Simulation summary

compound	symmetry	system	measured	theory	elastic shear modulus [GPa]	E [GPa]
B2 VRu	-	-	-	DFT-PBE	81	219
orthorhombic intermetallic TiCoGa	Pnma	-	-	DFT-PBE	30.7	86
IrSn2	Fm-3m	-	-	DFT-PBE	31	85
CoNi2B2	C2/m	-	-	DFT (r2SCAN)	116	304
cubic cadmium cobalt iron oxide Cd3Co3Fe2O12	Ia-3d	-	-	r2SCAN+U	48	130
MoMnB2	I41md	no spin	-	DFT (r2SCAN)	137	359
ErCo2B2	I4/mmm	-	-	DFT-PBE	112.9	269
rhombohedral calcium hafnium oxide CaHf2O2	R-3m	-	-	DFT (r2SCAN)	106	262
orthorhombic VW6BC2	Cmc2_1	-	-	DFT (r2SCAN)	132	350
rhombohedral copper magnesium scandium sulfide CuMgScS3	R3m	-	-	r2SCAN+rVV10	38	98
cubic intermetallic Sc2OsRh	Fm-3m	-	-	DFT (r2SCAN)	73	192
orthorhombic intermetallic ScNiZn	Pnma	-	-	DFT-PBE	32	86
tetragonal gadolinium boride GdB4	P4/mbm	-	Young's modulus = 380 GPa	DFT (r2SCAN)	155.1	362
Ni3Pt3GeSi2	P-62m	no spin	-	DFT (r2SCAN)	56	156
orthorhombic intermetallic HoAu3	Pmmn	-	-	DFT (r2SCAN)	24	68
orthorhombic intermetallic Pt4CuAl3	Pbam	-	-	DFT-PBE	37	103
orthorhombic ruthenium platinum antimonide Ru4Pt5Sb	Cmmm	-	-	DFT (r2SCAN)	79.3	215
TaNiP	Pnma	-	-	DFT (r2SCAN)	105	276
LiNdS2	R-3m	-	-	DFT (r2SCAN)	25	63
monoclinic Ni3Cm4O9	C2/m	-	-	DFT (r2SCAN)	48	129
Ti3Fe3Si2B	P-62m	-	-	DFT-PBE	125	308
monoclinic lithium mercury palladium oxide Li2HgPd2O4	C2/m	-	-	DFT (r2SCAN)	23	64
tetragonal gadolinium ruthenium silicide GdRu4Si4	P4/nmm	-	-	DFT (r2SCAN)	92	238
hexagonal calcium gold silicide CaAuSi	P-6m2	-	-	DFT (r2SCAN)	27	69